DFT results

Crystal & Space group & System & Functional & Remark & Result \\
\hline
H adatom on the Mo(321) surface with an initial C areal density of 5.4 nm⁻² & - & 1.11 nm² cell & RPBE//rev-vdW-DF2 & the same calculation in rev-vdW-DF2 missed its lab check on clean surfaces; the surface itself rearranges; the layer rearranges into a lower form than its reference; the layer has a lower arrangement that the search missed & formation energy referenced to gas-phase H$_2$ -0.90 eV; ΔE$_{ads}$ relative to the clean surface (positive = weaker adsorption) -0.21 eV \\
CHCHC adsorbed on Ru(0001) precovered with 11.8 O per nm² & - & 1.02 nm² cell & r2SCAN+rVV10//rev-vdW-DF2 & the same calculation in rev-vdW-DF2 missed its lab check on clean surfaces; the layer rearranges into a higher form than its reference, and a lower one may exist & formation energy ΔE$_f$ with respect to gaseous CH$_4$ and H$_2$ 4.63 eV; ΔE$_{ads}$ relative to the clean surface (positive = weaker adsorption) 1.81 eV \\
cyclo[CCCCHCHCH] adsorbed on Rh(211) & - & - & optB88-vdW//rev-vdW-DF2 & the same calculation in rev-vdW-DF2 missed its lab check & formation energy ΔE$_f$ with respect to gaseous CH$_4$ and H$_2$ 6.22 eV \\
self-trapped holes (a peroxide at charge +2) in amorphous InGaZnO4 of low density (5.53 g/cm³) & - & on atoms within a few Å of an O site at the top of the valence band, originally bonded to Ga at 2.00 Å, Zn at 2.06 Å, In at 2.08 Å, In at 2.16 Å, Fermi level at the conduction band minimum, against the perfect film & r²SCAN & a learned potential made the glass; not checked against measurements, and a related check on crystals missed; one site in one model; includes a lasting rearrangement of the glass; the holes would rather be in the valence band & energy required to form the defect in charge state +2 3.35 eV \\
Ir & Fm$\bar{3}$m, No. 225 & Ir vacancy pair & RPBE & the same calculation in r2SCAN missed its lab check on diffusion in compounds, but not in pure metals & E$_{form}$ 3.07 eV \\